Simulation summary

niobium hemicarbide (No. 164), substitutional silicon impurity at the carbon site (Si$_\text{C}$), 1 of 9 replaced by AM05 -> mean density of states in a window of roughly ±0.4 eV centred on E$_F$ 0.549 states/eV per atom
CaZnSi (No. 194), neutral zinc antisite on the calcium site (Zn$_\text{Ca}$), 24-atom simulation cell by PBEsol+D3 -> mean density of states in a window of roughly ±0.4 eV centred on E$_F$ 0.250 states/eV per atom
Hf2Pt2Se5Te3 (Pm), neutral Te vacancy (site 3 of 3), 24-atom cell by r2SCAN+D3(BJ) -> mean density of states in a window of roughly ±0.4 eV centred on E$_F$ 0.243 states/eV per atom
Mg$_4$IrNiIn$_2$ (No. 187) by HSE06 -> mean density of states in a window of roughly ±0.4 eV centred on E$_F$ 0.399 states/eV per atom
BaPt2In (P63/mmc), Sr substituting for Ba, 1 in 8 by optPBE-vdW (remark: doubtful) -> mean density of states in a window of roughly ±0.4 eV centred on E$_F$ 0.401 states/eV per atom
Hf3CrCo8 (R3m), neutral Cr-on-Co antisite (site 4 of 4), 36-atom cell by r2SCAN -> mean density of states in a window of roughly ±0.4 eV centred on E$_F$ 0.875 states/eV per atom, spin polarisation near the Fermi level -33.33 %, net μ$_{spin}$ per cell 40.84 μ_B, largest atomic spin magnetic moment 3.362 μ_B
TaSn$_2$ (No. 151), substitutional bismuth impurity at the tin site (Bi$_\text{Sn}$), 1 of 18 replaced by vdW-DF3-opt2 -> mean density of states in a window of roughly ±0.4 eV centred on E$_F$ 0.444 states/eV per atom
TiPt$_3$S$_3$Te$_5$ (No. 8) by EV93 -> mean density of states in a window of roughly ±0.4 eV centred on E$_F$ 0.244 states/eV per atom
Pt2SnSi2 (P63/mmc), As substituting for Sn, 1 in 8 by r2SCAN+SOC -> mean density of states in a window of roughly ±0.4 eV centred on E$_F$ 0.293 states/eV per atom
B2 MnPd, substitutional silver impurity at the manganese site (Ag$_\text{Mn}$), doped with 25% silver by vdW-DF (remark: not the ground state) -> mean density of states in a window of roughly ±0.4 eV centred on E$_F$ 0.437 states/eV per atom, spin polarisation near the Fermi level -39.00 %, net μ$_{spin}$ per cell 13.87 μ_B, largest atomic spin magnetic moment 4.130 μ_B
layered perovskite Sr2RuO4 (I4/mmm), Cl substituting for O (next to 2 Ru), 25% Cl by PBEsol -> mean density of states in a window of roughly ±0.4 eV centred on E$_F$ 0.599 states/eV per atom
indium monobismuthide (No. 129), substitutional magnesium impurity at the indium site (Mg$_\text{In}$), 1 of 16 replaced by HSE06 (remark: doubtful) -> mean density of states in a window of roughly ±0.4 eV centred on E$_F$ 0.283 states/eV per atom
NbPt$_6$In (No. 123), substitutional tungsten impurity at the niobium site (W$_\text{Nb}$), 1 of 4 replaced by r2SCAN+SOC -> mean density of states in a window of roughly ±0.4 eV centred on E$_F$ 0.458 states/eV per atom
211 MAX phase Ta$_2$AlC, substitutional zirconium impurity at the tantalum site (Zr$_\text{Ta}$), doped with 25% zirconium by PBEsol -> mean density of states in a window of roughly ±0.4 eV centred on E$_F$ 0.331 states/eV per atom
Cu3Au-type PtCu$_3$, substitutional arsenic impurity at the platinum site (As$_\text{Pt}$), 1 of 8 replaced by HSE06 -> mean density of states in a window of roughly ±0.4 eV centred on E$_F$ 0.211 states/eV per atom
CaLa$_2$Cu$_4$Si$_4$ (No. 71), neutral lanthanum antisite on the copper site (La$_\text{Cu}$) (4-fold site), 33-atom simulation cell by r2SCAN+SOC -> mean density of states in a window of roughly ±0.4 eV centred on E$_F$ 0.443 states/eV per atom